Calculated properties

[rev-vdW-DF2] C* on Ru(0001) with 3.9 pre-adsorbed O* per nm², A = 1.02 nm²: shortest adsorbate-to-substrate C–Ru bond distance = 1.92 Å